At the DFT (PBEsol) level, diffusion of the Mo self-interstitial along the (114)[1-10] symmetric tilt grain boundary in C11b MoSi2 (remark: not checked against measurements) shows a point-defect segregation energy from bulk MoSi2 (negative if exothermic) of -5.67 eV.